Calculated properties

At the optB88-vdW level, RuIr in P-3m1 shows a formation energy of -0.02 eV per atom.